formula & space group & case & method & result & lab value \\
\hline
MoN(11-20) slab & P63/mmc & 4.3 Å thick & DFT (PBE) & surface energy γ 2.29 J m⁻² & - \\
GeSiN2O & P21 & S substituting for N (next to 1 Ge and 2 Si), 8.33% S & DFT (PBEsol) & net spin magnetization integrated over the cell 1 μ_B; largest local spin magnetic moment μ_spin 0.123 μ_B & - \\
NaSbTe2 & R-3m & - & DFT (PBEsol) & lattice parameter along the a axis 4.357 angstrom; c-axis length 22.53 angstrom; ρ_calc 5.378 g/cm3; avg. NN distance r_NN 3.100 angstrom; minimum distance between any two atoms 3.059 angstrom & NaSbTe2 (cubic, Fm-3m): density 5.24 g/cm³ (X-ray density, metastable, quenched) \\
baddeleyite-type TiO2 & P21/c & point defect Nb_Ti, 25% Nb substitution & r2SCAN meta-GGA & calculated largest gap near E_F 2.492 eV; calculated energy of the lowest unoccupied state relative to the highest occupied state 0.000 eV & undoped TiO2 (phase not stated): band gap 3.0 eV (bulk) \\